Compound	Space group	Functional	Energy relative to the composition-weighted average of Zn₂GeSiN₄ and Mg₂GeSiN₄ in their P21 forms [meV per atom]
Zn₃MgGe₂Si₂N₈	#1	DFT-r2SCAN	-2.081